DFT results

crystal & space group & theory & volume [Å³/atom] \\
\hline
Ac(SeO₃)Cl & #62 & r2SCAN & 22.7 \\